Sc8AsPS4 [Amm2] | MACE-MPA-0 (machine-learned potential) (remark: doubtful: the cell and its end members may not have kept one structure) | energy of mixing from Sc4AsS2 and Sc4PS2 in the Cmcm structure: -0.329 meV/atom